Simulation summary

Q: What does rev-vdW-DF2 with HSE06 band edges give for interstitial Pt in Ta3N5 [Cmcm] (with the pure elements as reservoirs) (remark: a lower state may be missing; not checked against measurements)?
A: The formation energy with Fermi level in mid gap is 1.13 eV and the most stable charge with Fermi level in mid gap is 2 e.

Q: What does HSE06 give for phosphorus in an interstitial position in luzonite Ga₀.₇₅Al₀.₂₅As (chemically ordered alloy, elemental reservoirs (Δμi = 0 for all species)) (remark: a lower state may be missing; not checked against measurements)?
A: The formation energy with Fermi level in mid gap is 3.30 eV, the most stable charge with Fermi level in mid gap is 1 e, the formation energy with Fermi level at valence band top (charge +1) is 2.47 eV, the formation energy with Fermi level at valence band top (charge 0) is 3.32 eV and the formation energy with Fermi level at valence band top (charge -1) is 4.28 eV.

Q: What does r2SCAN with HSE06 band edges give for ruthenium at the zinc position in zinc-blende ZnS [F4̄3m] (chemical potentials referenced to the elemental phases) (remark: not checked against measurements)?
A: The formation energy with Fermi level in mid gap is 3.40 eV and the most stable charge with Fermi level in mid gap is 0.00 e.

Q: What does rev-vdW-DF2 with HSE06 band edges give for copper in an interstitial position in rutile GeO₂ (chemical potentials referenced to the elemental phases) (remark: a lower state may be missing; not checked against measurements)?
A: The formation energy with Fermi level in mid gap is 3.15 eV and the most stable charge with Fermi level in mid gap is 2 e.

Q: What does r2SCAN with HSE06 band edges give for tantalum at the dysprosium position in C-type Dy₂O₃ (substitutional on Wyckoff site 24d with 6 oxygen atoms around it at a mean 2.28 Å, each species in equilibrium with its pure element) (remark: the guest's 4f shell is frozen; not checked against measurements)?
A: The formation energy with Fermi level in mid gap is 0.80 eV.

Q: What does r2SCAN with HSE06 band edges give for Ag on La's site in cubic La2O3 [Ia-3] (on the 24d site with 6 O neighbours at a mean 2.45 Å, in the growth that favours it most, with chemical potentials relative to the elements of 0 eV for Ag and -7.53 eV for La) (remark: not checked against measurements)?
A: The formation energy with Fermi level in mid gap is 1.40 eV.

Task: estimate the r2SCAN with HSE06 band edges result for niobium at the magnesium position in MgAl₂O₄ spinel [Fd3̄m] (chemical potentials referenced to the elemental phases) (remark: not checked against measurements).
Answer: formation energy with Fermi level in mid gap 3.39 eV and most stable charge with Fermi level in mid gap 2 e

Q: What does HSE06 give for Sc on Zr's site in HfZrO4 [Cmmm] (with the pure elements as reservoirs) (remark: a hybrid suits this metal reservoir poorly; not checked against measurements)?
A: The formation energy with Fermi level in mid gap is 0.60 eV, the most stable charge with Fermi level in mid gap is -1 e, the formation energy with Fermi level at valence band top (charge +1) is 2.35 eV and the formation energy with Fermi level at valence band top (charge -1) is 3.28 eV.

Task: estimate the r2SCAN with HSE06 band edges result for lead at the yttrium position in YAl₃N₄ [Cm] (chemically ordered alloy, elemental reservoirs (Δμi = 0 for all species)) (remark: not checked against measurements).
Answer: formation energy with Fermi level in mid gap 4.33 eV and most stable charge with Fermi level in mid gap 1 e

Task: estimate the r2SCAN with HSE06 band edges result for cobalt at the tantalum position in B-Ta₂O₅ (chemical potentials referenced to the elemental phases) (remark: not checked against measurements).
Answer: formation energy with Fermi level in mid gap 8.16 eV and most stable charge with Fermi level in mid gap -2 e

Q: What does rev-vdW-DF2 with HSE06 band edges give for tungsten in an interstitial position in cristobalite-like GeSe₂ [I4̄2d] (chemical potentials referenced to the elemental phases) (remark: a lower state may be missing; not checked against measurements)?
A: The formation energy with Fermi level in mid gap is 2.05 eV and the most stable charge with Fermi level in mid gap is 0.00 e.

Task: estimate the rev-vdW-DF2 with HSE06 band edges result for Sc on In's site in InAl3As4 [P-43m] (an ordered alloy, with the pure elements as reservoirs) (remark: not checked against measurements).
Answer: formation energy with Fermi level in mid gap -0.93 eV and most stable charge with Fermi level in mid gap 0.00 e